The (100) facet of TaFe$_{2}$Pt in I$\bar{4}$m2 (7.4 Å film) was studied in PBEsol, where its mean nearest-neighbour (NN) spacing equals 2.571 Å, its film thickness (nucleus to nucleus) equals 5.521 Å and its minimum interatomic distance equals 2.460 Å.
The (11$\bar{2}$0) facet of FeIr$_{2}$Pd in R$\bar{3}$m (5.4 Å film) was studied in PBEsol, where its mean nearest-neighbour (NN) spacing equals 2.499 Å, its film thickness (nucleus to nucleus) equals 4.210 Å and its minimum interatomic distance equals 2.450 Å.
The (110) facet of BSi$_{2}$As in I$\bar{4}$2d (3.6 Å film) was studied in r2SCAN, where its mean nearest-neighbour (NN) spacing equals 1.991 Å, its film thickness (nucleus to nucleus) equals 2.466 Å and its minimum interatomic distance equals 1.873 Å.
Within PBEsol, the (100) facet of ScMnSi in P4/nmm (5.6 Å film) is found to have a mean nearest-neighbour (NN) spacing of 2.473 Å, a film thickness (nucleus to nucleus) of 3.618 Å and a minimum interatomic distance of 2.351 Å.
Within PBEsol, the (100) facet of YbFe$_{2}$Ge$_{2}$ in I4/mmm (3.9 Å film) is found to have a mean nearest-neighbour (NN) spacing of 2.468 Å, a film thickness (nucleus to nucleus) of 2.680 Å and a minimum interatomic distance of 2.367 Å.
The (10$\bar{1}$1) facet of Ti$_{4}$In$_{3}$ in P6$_{3}$/m (7.8 Å film) was studied in r2SCAN, where its mean nearest-neighbour (NN) spacing equals 2.742 Å, its film thickness (nucleus to nucleus) equals 6.846 Å and its minimum interatomic distance equals 2.477 Å.
Within HSE06, the (10$\bar{1}$0) facet of gamma-MnSe (14.3 Å film) (remark: not the ground state) is found to have a mean nearest-neighbour (NN) spacing of 2.531 Å, a film thickness (nucleus to nucleus) of 12.51 Å and a minimum interatomic distance of 2.442 Å.
Within r2SCAN, the (100) facet of Nb$_{3}$Si$_{2}$ in P4/mbm (13.4 Å film) is found to have a mean nearest-neighbour (NN) spacing of 2.533 Å, a film thickness (nucleus to nucleus) of 11.93 Å and a minimum interatomic distance of 2.420 Å.
Within r2SCAN, the (010) facet of W$_{4}$Mo$_{4}$Cr in Fmmm (18.7 Å film) is found to have a mean nearest-neighbour (NN) spacing of 2.613 Å, a film thickness (nucleus to nucleus) of 17.02 Å and a minimum interatomic distance of 2.329 Å.
A two-dimensional crystal of MnGeS$_{4}$ in C2/m (1 layer) was studied in r2SCAN+rVV10, where its mean nearest-neighbour (NN) spacing equals 2.355 Å, its geometric thickness (center to center of the outermost atoms) equals 2.704 Å, its unit-cell parameter a equals 3.373 Å and its lattice constant b equals 5.886 Å.
Within r2SCAN, the (100) surface of Ir5Rh4 in I4/mmm (4.0 Å film) is found to have a mean nearest-neighbour (NN) spacing of 2.534 Å, a film thickness (nucleus to nucleus) of 2.486 Å and a minimum interatomic distance of 2.463 Å.
The (100) facet of PdNiGeSi in Pmn2$_{1}$ (6.7 Å film) was studied in r2SCAN, where its mean nearest-neighbour (NN) spacing equals 2.315 Å, its film thickness (nucleus to nucleus) equals 5.029 Å and its minimum interatomic distance equals 2.198 Å.
The (10$\bar{1}$0) facet of CaSn$_{2}$Te$_{3}$ in P$\bar{3}$m1 (7.7 Å film) was studied in HSE06, where its mean nearest-neighbour (NN) spacing equals 2.934 Å, its film thickness (nucleus to nucleus) equals 6.458 Å and its minimum interatomic distance equals 2.836 Å.
The (100) facet of ZrS$_{2}$ in P2$_{1}$/m (9.6 Å film) was studied in HSE06, where its mean nearest-neighbour (NN) spacing equals 2.542 Å, its film thickness (nucleus to nucleus) equals 7.619 Å and its minimum interatomic distance equals 2.485 Å.
A film, in (010) orientation, of Y$_{2}$IrGe (about 8 Å thick (on the ordered crystal's own axes), with Rh for the outermost Ir) was studied in PBEsol, where its mean nearest-neighbour (NN) spacing equals 2.662 Å, its geometric thickness (center to center of the outermost atoms) equals 6.335 Å and its minimum distance d$_{min}$ from a substitution site to any atom in the rest of the slab equals 2.468 Å.
The (100) facet of CaNiSb$_{2}$ in P4/nmm (8.6 Å film) was studied in r2SCAN, where its mean nearest-neighbour (NN) spacing equals 2.695 Å, its film thickness (nucleus to nucleus) equals 7.414 Å and its minimum interatomic distance equals 2.463 Å.
Within r2SCAN, the (101) facet of Y$_{4}$Ag in I4/mmm (6.9 Å film) is found to have a mean nearest-neighbour (NN) spacing of 3.090 Å, a film thickness (nucleus to nucleus) of 5.436 Å and a minimum interatomic distance of 2.844 Å.
Within r2SCAN, the (001) surface of MnSc₃C₃ in Cmcm, no. 63 (11.7 Å film) is found to have a mean nearest-neighbour (NN) spacing of 1.986 Å, a film thickness (nucleus to nucleus) of 9.507 Å and a minimum interatomic distance of 1.764 Å.
Within r2SCAN, the (010) facet of Mo$_{2}$SiGe$_{3}$ in Cm (6.5 Å film) is found to have a mean nearest-neighbour (NN) spacing of 2.560 Å, a film thickness (nucleus to nucleus) of 5.098 Å and a minimum interatomic distance of 2.497 Å.
The (010) facet of monoclinic Cu$_{2}$SiS$_{3}$ in Cc (11.0 Å film) was studied in PBEsol, where its mean nearest-neighbour (NN) spacing equals 2.159 Å, its film thickness (nucleus to nucleus) equals 9.739 Å and its minimum interatomic distance equals 2.091 Å.
The (100) facet of MgSnP in P4/nmm (13.1 Å film) was studied in r2SCAN, where its mean nearest-neighbour (NN) spacing equals 2.511 Å, its film thickness (nucleus to nucleus) equals 11.27 Å and its minimum interatomic distance equals 2.442 Å.
The (010) facet of Pd$_{3}$NiZn$_{2}$ in Cmmm (19.0 Å film) was studied in PBEsol, where its mean nearest-neighbour (NN) spacing equals 2.553 Å, its film thickness (nucleus to nucleus) equals 17.12 Å and its minimum interatomic distance equals 2.536 Å.
A (0001) film of InSn3 (about 11 Å thick, with Pb for the outermost In) was studied in PBEsol, where its mean nearest-neighbour (NN) spacing equals 3.245 Å, its geometric thickness (center to center of the outermost atoms) equals 8.558 Å and its minimum distance d$_{min}$ from a substitution site to any atom in the rest of the slab equals 3.335 Å.
A two-dimensional crystal of Bi$_{2}$SbGaTe$_{6}$ in Pm (1 layer) was studied in r2SCAN+rVV10, where its mean nearest-neighbour (NN) spacing equals 2.923 Å, its geometric thickness (center to center of the outermost atoms) equals 7.572 Å, its unit-cell parameter a equals 4.212 Å and its lattice constant b equals 7.409 Å.